First-principles data

formula  symmetry  theory  valence-band spin splitting [meV]  k-linear spin-splitting coefficient of the valence band [eV Å]  spin-orbit-induced spin splitting in the conduction band [meV]  spin-splitting strength α in the conduction band [eV Å]
AgSi2BO6  C2/c, No. 15  r²SCAN+SOC  0.00  0.00  0.00  0.00